PBEsol gives magnesium as a solute on the (100) face of Cu (Fm3̄m) (stepped (9 1̄ 1) surface without reconstruction, 11.4 Å terraces, steps parallel to [011], one first-layer Cu at the bottom of the step replaced by Mg every 7.6 Å along the step) (remark: converged only to about 0.04 eV) a WF shift vs. the pristine surface of 0.00 eV.